Computed values

When a freestanding (110)-oriented rutile TiO₂ (P42/mnm) film 6 cation layers thick (unpassivated slab, 2×1 in-plane supercell, 2 La in place of Ti and 1 missing O per 38 Å², dopants in the second cation plane) is calculated with r2SCAN on r2SCAN+rVV10 geometries (remark: not checked against measurements), the solution energy (taking up hexagonal La2O3 and giving off rutile TiO2) is 0.451 eV per La and the E_vac offset change vs. undoped film (dopant-side face − far face) is 0.03 eV.